Hf5Si3 (P63/mcm): calculated and measured properties

Lattice constant a. Calculations give 7.861 Å with r²SCAN, 7.823 Å with PBEsol, 7.886 Å with PBE and 7.77 Å with LDA. Experiment gives 7.888 Å (D8_8, possibly stabilised by C, N, O or B impurities) and 7.89 Å (Mn5Si3 type).